{"compound": "amorphous In-Zn-O with In:Zn = 1:5", "system": "hydroxyl's O at interstitial H (charge +1)", "method": "HSE06 ΔSCF on r²SCAN geometries", "remark": "a learned potential made the glass; most sites include a lasting rearrangement of the glass", "scatter (1σ) of the core-level O 1s binding-energy shift (over 8 sites) [eV]": 0.44}